Computed values

We ran r2SCAN+rVV10 on AlPO4(10-10) with a cubic ZrO2(110) overlayer and found that its minimum distance across the interface d_min is 1.54 Å.
When Si(110) with a MnBi(10-10) overlayer is calculated with r2SCAN+rVV10, the minimum distance across the interface d_min is 2.52 Å and the interface dipole potential step ΔV is -0.55 eV.
We ran r2SCAN+rVV10 on YN(100) with a tetragonal MoO2(001) overlayer and found that its minimum distance across the interface d_min is 1.93 Å and its interface dipole potential step ΔV is 1.28 eV.
When CdZnTe2(001) [zincblende (100)] with a ZrN(100) overlayer is calculated with r2SCAN+rVV10, the minimum distance across the interface d_min is 2.06 Å and the interface dipole potential step ΔV is -1.47 eV.
We ran r2SCAN+rVV10 on cubic C(111) with a hexagonal BN(0001) overlayer and found that its minimum distance across the interface d_min is 1.89 Å.
When SiO2(101) [P41212] with a Ti3Al(0001) overlayer is calculated with r2SCAN+rVV10, the minimum distance across the interface d_min is 1.98 Å and the interface dipole potential step ΔV is -1.75 eV.
We ran r2SCAN+rVV10 on I4/mcm CuAl2(101) on I-42d CuGaS2(101) and found that its minimum distance across the interface d_min is 2.28 Å and its interface dipole potential step ΔV is 0.15 eV.
When AlGaAs2(100) [zincblende (110)] with a Ta3Al2C(110) overlayer is calculated with r2SCAN+rVV10, the minimum distance across the interface d_min is 2.12 Å and the interface dipole potential step ΔV is -0.31 eV.